Calculated properties

formula & symmetry & case & method & remark & total magnetic moment per cell [μB] & largest local magnetic moment (spin contribution) [μB] \\
\hline
delafossite AgInO2 & R-3m & substitutional iron on the indium site, 25% Fe substitution & MS1 & - & 3 & 2.911 \\
In2AlAs3 & Pm & substitutional iron on the aluminum site (site 1 of 2), substituted fraction x = 1/4 & r²SCAN & - & 5 & 3.672 \\
HgTe & F-43m & substitutional iron on the mercury site, substituted fraction x = 1/16 & PBEsol & doubtful: the moment doesn't fit the electron count, so bands are partly filled on this k-mesh & 3.848 & 2.968 \\
SrSnO3 & Imma & substitutional iron on the tin site, substituted fraction x = 1/6 & PBEsol & - & 4 & 3.130 \\